DFT results

formula; space group; expt.; method; result
CsCl-type CaHg; Pm-3m; formation enthalpy = -114 kJ/mol (298 K, Knudsen effusion mass spectrometry); PBE+D3; formation energy per atom -0.57 eV/atom
dhcp cobalt; -; Co (phase not stated): ordered moment = 1.71 μB (for Co, spin moment, 3d plus 4s, neutron diffraction); PBE+SOC; "density of electronic states g(E) within roughly 0.2 eV on either side of the Fermi level 0.892 states/eV per atom; ⟨v_F⟩ 3.044 10⁵ m/s; highest spin magnetic moment among all atomic sites 1.658 μB"